Simulation summary

Na<sub>3</sub>YCr<sub>2</sub>S<sub>6</sub> in C2/m | r2SCAN meta-GGA | distance to the convex hull 41 meV per atom | cohesive energy E<sub>c</sub> 4.19 eV/atom | theoretical density 3.23 g/cm^3
La2CoCuAu in Cmcm | r2SCAN meta-GGA | DOS(E<sub>F</sub>) 0.81 per eV per atom
Na<sub>4</sub>LiCoF<sub>8</sub> in Cmmm | r2SCAN+U | formation energy per atom -2.77 eV/atom
AuF in Pnma | r2SCAN+rVV10 | shortest Au–F distance 2.14 Å